polar Pca2₁ ZrO$_2$ containing Yb on 12.5% of cation sites together with compensating O-site vacancies on 3.12% of O sites, stress-free, Zr$_{28}$Yb$_4$O$_{62}$ SQS supercell, one configuration | r2SCAN+rVV10 | mean BEC of Yb: 3.89 e | mean BEC of Zr: 5.32 e | mean BEC of O: -2.65 e